Calculated properties

G₀W₀@r2SCAN gives Na₄SiO₄ (tetrasodium orthosilicate) (P-1) a calculated direct QP gap (G₀W₀+SOC) of 6.79 eV and a calculated Eg,dir − Eg (G0W0+SOC) of 0.08 eV.

G₀W₀@r2SCAN (with r2SCAN's spin-orbit coupling added) predicts that La₄Ti₃O₁₂ (R-3) has a calculated direct QP gap (G₀W₀+SOC) of 4.96 eV and a calculated Eg,dir − Eg (G0W0+SOC) of 0.00 eV.

G₀W₀@r2SCAN (with r2SCAN's spin-orbit coupling added) gives Y₃In₅O₁₂ (Ia-3d) a calculated direct QP gap (G₀W₀+SOC) of 3.90 eV and a calculated Eg,dir − Eg (G0W0+SOC) of 0.00 eV.

G₀W₀@r2SCAN (with r2SCAN's spin-orbit coupling added) predicts that Sr₄Zr₃O₁₀ (Fmm2) has a calculated direct QP gap (G₀W₀+SOC) of 5.87 eV and a calculated Eg,dir − Eg (G0W0+SOC) of 0.35 eV.

G₀W₀@r2SCAN (with r2SCAN's spin-orbit coupling added) predicts that InSbSe (Pnma) has a calculated direct QP gap (G₀W₀+SOC) of 1.53 eV and a calculated Eg,dir − Eg (G0W0+SOC) of 0.16 eV.

G₀W₀@r2SCAN (with r2SCAN's spin-orbit coupling added) predicts that In₃PTe₃ (Pmn2₁) has a calculated direct QP gap (G₀W₀+SOC) of 0.68 eV and a calculated Eg,dir − Eg (G0W0+SOC) of 0.00 eV.

G₀W₀@r2SCAN (with r2SCAN's spin-orbit coupling added) predicts that Bi2WO6 (Aea2) has a calculated direct QP gap (G₀W₀+SOC) of 3.62 eV and a calculated Eg,dir − Eg (G0W0+SOC) of 0.00 eV.

G₀W₀@r2SCAN (with r2SCAN's spin-orbit coupling added) gives BiInTe (Pnma) a calculated direct QP gap (G₀W₀+SOC) of 0.54 eV and a calculated Eg,dir − Eg (G0W0+SOC) of 0.03 eV.

G₀W₀@r2SCAN (with r2SCAN's spin-orbit coupling added) gives CuAu-ordered InAlAs₂ a calculated direct QP gap (G₀W₀+SOC) of 1.55 eV and a calculated Eg,dir − Eg (G0W0+SOC) of 0.00 eV.

G₀W₀@r2SCAN (with r2SCAN's spin-orbit coupling added) gives Mg₂ZnN₂ (I4/mmm) a calculated direct QP gap (G₀W₀+SOC) of 3.89 eV and a calculated Eg,dir − Eg (G0W0+SOC) of 0.76 eV.

G₀W₀@r2SCAN (with r2SCAN's spin-orbit coupling added) predicts that Ga₂GeTe (I-42d) has a calculated direct QP gap (G₀W₀+SOC) of 1.01 eV and a calculated Eg,dir − Eg (G0W0+SOC) of 0.00 eV.

G₀W₀@r2SCAN (with r2SCAN's spin-orbit coupling added) predicts that GaAl₂N₃ (Cmc2₁) has a calculated direct QP gap (G₀W₀+SOC) of 5.37 eV and a calculated Eg,dir − Eg (G0W0+SOC) of 0.00 eV.

G₀W₀@r2SCAN (with r2SCAN's spin-orbit coupling added) gives K₂GeAs₂ (Ibam) a calculated direct QP gap (G₀W₀+SOC) of 2.09 eV and a calculated Eg,dir − Eg (G0W0+SOC) of 0.12 eV.

G₀W₀@r2SCAN (with r2SCAN's spin-orbit coupling added) predicts that Zn₂TeS (Cm) has a calculated direct QP gap (G₀W₀+SOC) of 2.29 eV and a calculated Eg,dir − Eg (G0W0+SOC) of 0.00 eV.

G₀W₀@r2SCAN (with r2SCAN's spin-orbit coupling added) gives RbAlO₂ (rubidium aluminate) (Fd-3m) a calculated direct QP gap (G₀W₀+SOC) of 6.57 eV and a calculated Eg,dir − Eg (G0W0+SOC) of 0.00 eV.

G₀W₀@r2SCAN (with r2SCAN's spin-orbit coupling added) gives MgZnS2 (P-4m2) a calculated direct QP gap (G₀W₀+SOC) of 4.46 eV and a calculated Eg,dir − Eg (G0W0+SOC) of 0.00 eV.